Calculated properties

SnInCu (No. 131), lattice fixed to that of AuInSn / DFT (PBEsol) / resistivity at 300 K: 12 μΩ cm
AlGa2Zr6 (No. 189) / DFT (PBEsol) / resistivity at 300 K: 103 μΩ cm
VTiN (No. 156) / DFT (PBEsol) (remark: doubtful) / resistivity at 300 K: 41 μΩ cm
PdTiSi (No. 186) / r2SCAN meta-GGA (remark: doubtful) / resistivity at 300 K: 57 μΩ cm
HfTiMo6 (Cmmm) / r2SCAN meta-GGA / resistivity at 300 K: 9 μΩ cm
Ga4Ta2Sc (No. 139) / r2SCAN meta-GGA / resistivity at 300 K: 30 μΩ cm
V3PdN (Pm-3m) / DFT (PBEsol) / resistivity at 300 K: 30 μΩ cm
GaZnLa (No. 44) / DFT (PBEsol) / resistivity at 300 K: 74 μΩ cm
ZnHf2N (No. 166) / r2SCAN meta-GGA / resistivity at 300 K: 25 μΩ cm
AlRuMo2 (No. 99), lattice fixed to that of Mo2RuCu / DFT (PBEsol) / resistivity at 300 K: 39 μΩ cm
ZrVB4 (Immm), on the lattice of TaVB4 / r2SCAN meta-GGA / resistivity at 300 K: 8 μΩ cm
CuAg2Sr (No. 160) / r2SCAN meta-GGA / resistivity at 300 K: 12 μΩ cm
MoTiCAs (No. 187) / DFT (PBEsol) / resistivity at 300 K: 46 μΩ cm
AlAg6Mg (No. 123) / r2SCAN meta-GGA / resistivity at 300 K: 6 μΩ cm
NiSi2 (No. 225) / DFT (PBEsol) / resistivity at 300 K: 11 μΩ cm [expt.: resistivity 50 μΩ cm]
Zn6RuCa2 (No. 164) / r2SCAN meta-GGA / resistivity at 300 K: 38 μΩ cm
Ta3HfC2As2 (No. 156) / DFT (PBEsol) / resistivity at 300 K: 18 μΩ cm
ordered Hf0.5Zr0.5Rh3 (No. 123) / r2SCAN meta-GGA / resistivity at 300 K: 11 μΩ cm
AlLa2Si (No. 38) / r2SCAN meta-GGA / resistivity at 300 K: 86 μΩ cm
AlPt2MgCa (No. 119) / DFT (PBEsol) / resistivity at 300 K: 9 μΩ cm
In6ZrAl (No. 123), lattice fixed to that of MgZrIn6 / DFT (PBEsol) / resistivity at 300 K: 29 μΩ cm
SnSc2N (No. 166) / r2SCAN meta-GGA / resistivity at 300 K: 18 μΩ cm
Zn3BaSi (No. 107) / r2SCAN meta-GGA / resistivity at 300 K: 28 μΩ cm
Pt6WTi (No. 187) / DFT (PBEsol) / resistivity at 300 K: 39 μΩ cm